We ran r2SCAN+rVV10 on wurtzite AlN doped with 8.33% Sc on the cation sites ((0001) layer under equibiaxial strain of -3%, one Al₄₄Sc₄N₄₈ special quasi-random cell, domain-wall-free polarity inversion through the h-BN-like layered structure) and found that its spontaneous polarization (half the charge switched along c) is 144.9 μC/cm², its mean travel of the anions relative to the cations is 1.276 Å and its effective charge of an anion over its travel is -2.90 e.
When MoO₂(NH₃)Br adsorbed on the Mo/N-terminated (001) surface of β-Mo₂N is calculated with rev-vdW-DF2, the net Bader charge on the adsorbate is -1.02 e, the work function change on adsorption (one adsorbate per 1.08 nm²) is -0.46 eV and the highest harmonic wavenumber of the adsorbate is 3432 cm-1.
When dicarbonyl(methylcyclopentadienyl)(nitrosyl)molybdenum adsorbed on a full inhibitor layer of butanethiol (bound by BuSH → C4H9* + S* + ½ H2; 2.7 per nm²) on clean (110) surface of tungsten (1.48 nm² of surface per supercell) is calculated with transition-state theory on rev-vdW-DF2//r2SCAN+rVV10 (remark: not checked against measurements; with estimated vibrations), the Arrhenius activation energy of molecular desorption (250 °C) is 0.58 eV, the log10 of the rate constant of molecular desorption in s⁻¹ (150 °C) is 11.0 and the log10 of the rate constant of molecular desorption in s⁻¹ (250 °C) is 12.3.
When layered hexagonal (held flat) GaN with Sc on 33.3% of the cation sites (clamped to the wurtzite phase's (0001) plane at 0% biaxial strain, one quasi-random Ga32Sc16N48 cell) is calculated with LDA (remark: not checked against measurements), the lattice constant a is 3.270 Å and the lattice constant c is 4.761 Å.